First-principles data

Formula & Functional & Remark & Surface reaction energy ΔE, each adsorbate in its own cell [eV] \\
\hline
*CH3CHNHCH3 → *CH3CNHCH3 + *H over Ru(0001) & optB88-vdW//rev-vdW-DF2 & not checked against measurements & -0.24 \\
the reaction Si(CH3)(N(CH3)2)* → N(CH3)2* + SiCH3* on Mo(110) & RPBE//rev-vdW-DF2 & not checked against measurements & -0.56 \\